Task: estimate the DFT-r2SCAN result for Y4As3 [I-43d].
Answer: shear modulus 37 GPa and Young's modulus 94 GPa

Q: What does DFT-r2SCAN give for Ba(C2H2O4)(C2O4)·2H2O [C2/c]?
A: The shear modulus is 17 GPa and the Young's modulus is 42 GPa.

Q: What does DFT-r2SCAN give for ZrV15P64 [C2]?
A: The shear modulus is 60 GPa and the Young's modulus is 144 GPa.

Task: estimate the DFT-r2SCAN result for W31Zn [Fm-3m].
Answer: shear modulus 154 GPa and Young's modulus 397 GPa